Simulation summary

cubic Zr₃SiO₈ (No. 215), neutral Va_Zr center, 48-atom host supercell | GGA-PBEsol | net spin magnetisation per cell 4.001 μ_B | max. atomic spin moment m_s 0.500 μ_B